{"formula": "Al2GaP3", "sg": "P3m1", "xc": "PET-OMAD-S (machine-learned potential)", "volume [Å³/atom]": 20.3}
{"formula": "indium monotelluride", "sg": "Fm-3m", "case": "-3% uniaxial strain along [001], other dimensions held", "xc": "PBE+D3(BJ)", "remark": "without LO-TO splitting", "highest zone-center phonon frequency [cm-1]": 123}